[DFT (r2SCAN)] amorphous HfO2 covered by CaTa (remark: a learned potential made the glass): vacuum WF of the gate electrode with the dielectric removed = 2.887 eV, unrelaxed W_sep = 2.639 J m⁻²
[DFT (r2SCAN)] crystalline Ta3Mo on amorphous ZrO2 with 2 O/nm² between them (remark: a learned potential made the glass): vacuum WF of the gate electrode with the dielectric removed = 4.738 eV, unrelaxed W_sep = 3.332 J m⁻²
[DFT (r2SCAN)] amorphous HfO2 covered by largely disordered Ti3Ca (remark: a learned potential made the glass): vacuum WF of the gate electrode with the dielectric removed = 3.174 eV, unrelaxed W_sep = 4.473 J m⁻²
[DFT (r2SCAN)] crystalline Nb3Mo on amorphous Al2O3 (remark: a learned potential made the glass): vacuum WF of the gate electrode with the dielectric removed = 4.445 eV, unrelaxed W_sep = 2.999 J m⁻²
[DFT (r2SCAN)] amorphous ZrO2 covered by crystalline Pt3Ni, with 4.5 interfacial O atoms per nm² (remark: a learned potential made the glass): vacuum WF of the gate electrode with the dielectric removed = 6.396 eV, unrelaxed W_sep = 1.899 J m⁻²
[DFT (r2SCAN)] amorphous Al2O3 covered by crystalline MoNi, with 7 interfacial O atoms per nm² (remark: a learned potential made the glass): vacuum WF of the gate electrode with the dielectric removed = 5.137 eV, unrelaxed W_sep = 2.085 J m⁻²
[DFT (r2SCAN)] amorphous Al2O3 covered by crystalline TaWN2, with 2 interfacial O atoms per nm² (remark: a learned potential made the glass): vacuum WF of the gate electrode with the dielectric removed = 5.456 eV, unrelaxed W_sep = 1.523 J m⁻²
[DFT (r2SCAN)] amorphous Al2O3 covered by crystalline W3MoN4 (remark: a learned potential made the glass): vacuum WF of the gate electrode with the dielectric removed = 5.062 eV, unrelaxed W_sep = 1.224 J m⁻²